Computed values

Calculations on MoO₂Br₂ surface species on a Mo₅Si₃(110) slab with silicon termination with rev-vdW-DF2 yield a nearest-neighbour Mo_ads–Si_surf distance of 2.50 Å, a minimum Mo-Mo bond length between adsorbate and surface of 2.89 Å, a nearest-neighbour Br_ads–Mo_surf distance of 2.67 Å, a nearest-neighbour O_ads–Si_surf distance of 1.66 Å, an intra-adsorbate Mo–Br bond length of 2.67 Å and an intra-adsorbate Mo–O bond length of 2.00 Å.

With rev-vdW-DF2, we obtain for the MoO₂Br₂ adsorbate on the Si termination of Mo₃Si(110) with an existing CH₃ adlayer (7.4 CH₃ nm⁻²) (slab cell with a surface area of 1.35 nm²) (remark: the surface itself rearranges; the layer rearranges into a higher form than its reference, and a lower one may exist; the layer has a lower arrangement that the search missed) a nearest-neighbour Mo_ads–Si_surf distance of 2.46 Å, a minimum Mo-Mo bond length between adsorbate and surface of 2.66 Å, a nearest-neighbour Br_ads–Mo_surf distance of 2.85 Å, a nearest-neighbour O_ads–Si_surf distance of 1.69 Å, a nearest-neighbour O_ads–Mo_surf distance of 2.15 Å and a d_max(Mo-Br) within the adsorbate of 2.71 Å.